| crystal | case | method | remark | segregation energy from its most stable site in bulk Mo (negative if bound) [eV] |
|---|---|---|---|---|
| bicrystal of bcc Mo with interstitial C at the asymmetric Σ33 33.6° boundary (-2 -13 5)∥(-3 -3 2) | rank 2 among 76 sites, lowest MLIP energy first, solute density 0.72 nm⁻² | r²SCAN | not checked against measurements | -2.16 |